Comparing methods with experiment: density

cubic Laves phase SrPd2: calculated: DFT-PBE 7.989 g/cm³; DFT-PBEsol 8.472 g/cm³; DFT-r2SCAN 8.23 g/cm³ | experiment: 8.474 g/cm³ (Cu2Mg type (C15))
orthorhombic SiS2 (Ibam): calculated: vdW-DF-cx 2.1 g/cm³; r2SCAN+D4 2.07 g/cm³; r2SCAN+rVV10 2.1 g/cm³; HSE06+D3 1.958 g/cm³; PBE+D3(BJ) 2.156 g/cm³; rev-vdW-DF2 2.11 g/cm³; DFT-r2SCAN 1.92 g/cm³; r2SCAN+D3(BJ) 2.114 g/cm³ | experiment: 2.02 g/cm³ (orthorhombic); 2.04 g/cm³ (orthorhombic); 2 g/cm³
PbGeS3 (P21/c): calculated: r2SCAN+rVV10 5.02 g/cm³; rev-vdW-DF2 4.996 g/cm³; DFT-PBE 4.2 g/cm³; DFT-r2SCAN 4.59 g/cm³ | experiment: 5.05 g/cm³ (monoclinic)
vacancy-ordered double perovskite Cs2GeCl6: calculated: DFT-HSE06 3.17 g/cm³; DFT-PBE 3.083 g/cm³ | experiment: 3.45 g/cm³ ((NH4)2PtCl6 type, single crystal)
Ta3Si (P42/n): calculated: r2SCAN+rVV10 14.23 g/cm³; DFT-r2SCAN 14.12 g/cm³; DFT-PBEsol 14.34 g/cm³ | experiment: 14.11 g/cm³ (PTi3 type)
Be(OH)2 (P212121): calculated: r2SCAN+D3 1.97 g/cm³; DFT-PBE 1.91 g/cm³; DFT-r2SCAN 1.97 g/cm³; HSE06+D3 2.02 g/cm³; r2SCAN+rVV10 2 g/cm³ | experiment: 1.92 g/cm³ (behoite (β)); 1.91 g/cm³ (printed as specific gravity); 1.924 g/cm³; 2.01 g/cm³
amblygonite (LiAl(PO4)F): calculated: DFT-r2SCAN 3.11 g/cm³ | experiment: 3.1 g/cm³ (amblygonite); 3.02 g/cm³ (amblygonite)
CsBa2I5 (P21/c): calculated: r2SCAN+rVV10 4.8 g/cm³ | experiment: 4.8 g/cm³
Yb5Si3O12S (P63/m): calculated: DFT-r2SCAN 7.34 g/cm³ | experiment: 7.34 g/cm³ (hexagonal, single crystal, X-ray density)
P4O3S6 (P21/m): calculated: r2SCAN+D4 2.19 g/cm³; r2SCAN+rVV10 2.22 g/cm³ | experiment: 2.13 g/cm³ (monoclinic)
hcp Fe: calculated: DFT-r2SCAN 7.62 g/cm³ | experiment: 8.28 g/cm³ (ϵ (hcp), 300 K, high-pressure phase, extrapolated to zero pressure)
Na2CrO4·4H2O (P21/c): calculated: DFT-r2SCAN 1.96 g/cm³ | experiment: 1.9 g/cm³ (monoclinic)